Computed values

Task: estimate the RPBE on rescaled PBEsol geometries result for a free-standing 1.84 nm thick (100) film of CoAl [Pm-3m] (13 atomic layers, both faces Al-terminated).
Answer: density of states at the Fermi level 0.391 states/(eV atom)

Q: What does LDA on PBEsol geometries give for randomly placed Si atoms on Co sites in CoSi [P213] (6.2 per 100 lattice sites, or 12% of the Co sites) (remark: not fully relaxed)?
A: The density of states at the Fermi level is 0.45 states/(eV atom).

Task: estimate the RPBE on rescaled r2SCAN geometries result for a free-standing 4 nm thick (111) film of Ir [Fm-3m] (18 atomic layers) (remark: a lower magnetic state may have been missed).
Answer: density of states at the Fermi level 1.06 states/(eV atom)

Task: estimate the PBEsol on rescaled r2SCAN geometries result for an unsupported (100) film with a thickness of 0.45 nm, made of NiSi2 [Fm-3m] (3 atomic planes, top and bottom surfaces terminated by silicon).
Answer: density of states at the Fermi level 0.461 states/(eV atom)

Q: What does PBEsol on rescaled r2SCAN geometries give for a free-standing 1.74 nm thick (110) film of Ag [Fm-3m] (12 atomic layers)?
A: The density of states at the Fermi level is 0.289 states/(eV atom).

Q: What does PBEsol give for random substitution of hafnium by silicon in Hf2Si [I4/mcm] (6.2 defects per 100 lattice sites, i.e. 9% of the Hf sublattice)?
A: The density of states at the Fermi level is 0.42 states/(eV atom).

Q: What does PBEsol give for random substitution of silicon by boron in Si2W [I4/mmm] (12.2 defects per 100 lattice sites, i.e. 18% of the Si sublattice)?
A: The density of states at the Fermi level is 0.27 states/(eV atom).

Q: What does PBEsol on rescaled r2SCAN geometries give for an unsupported (0001) film with a thickness of 0.8 nm, made of MoP [P-6m2] (5 atomic planes, top and bottom surfaces terminated by phosphorus)?
A: The density of states at the Fermi level is 1.09 states/(eV atom).